PdFeSi4 in R-3m, (11-20) facet, film thickness 5.6 Å by r2SCAN+rVV10 (remark: doubtful: it includes the strain energy of another functional's geometry) => surface energy 1.73 J/m²
ordered NbAs0.5P0.5 in Imm2, (010) facet, film thickness 10.1 Å by DFT-LDA => surface energy 2.88 J/m²
ordered In0.5Ga0.25Al0.25P in Cm, (010) facet, film thickness 10.0 Å by BLYP (remark: doubtful: it includes the strain energy of another functional's geometry) => surface energy 0.53 J/m²
Al5NP4 in Imm2, (100) facet, film thickness 7.5 Å by GGA-PBE => surface energy 0.77 J/m²
rock-salt TiN in Fm-3m, (001) facet, film thickness 6.4 Å by GGA-PBE => surface energy 1.24 J/m²
CuO in P4_2/mmc, (101) facet, film thickness 7.7 Å by PBE+D3(BJ) (remark: doubtful: it includes the strain energy of another functional's geometry) => surface energy 0.99 J/m²
ordered Sc0.5Al0.5N in P4/mmm, (110) facet, film thickness 8.7 Å by GGA-PBE => surface energy 0.97 J/m²
hexagonal WN in P-6m2, (11-20) facet, film thickness 14.2 Å by GGA-PBEsol => surface energy 2.07 J/m²
ordered LuAlGe0.5Si0.5 in Imm2, (100) facet, film thickness 7.9 Å by MACE-MPA-0 (machine-learned potential) => surface energy 0.92 J/m²
VTaC in P3m1, (11-20) facet, film thickness 7.5 Å by WC (remark: doubtful: it includes the strain energy of another functional's geometry) => surface energy 3.76 J/m²
ordered In0.4Al0.6P in Imm2, (100) facet, film thickness 6.0 Å by RPBE+D3(BJ) (remark: doubtful: it includes the strain energy of another functional's geometry) => surface energy 1.29 J/m²
SrAuSi3 in I4mm, (100) surface, 6.6 Å film by r2SCAN+D3(BJ) (remark: doubtful: it includes the strain energy of another functional's geometry) => surface energy 1.01 J/m²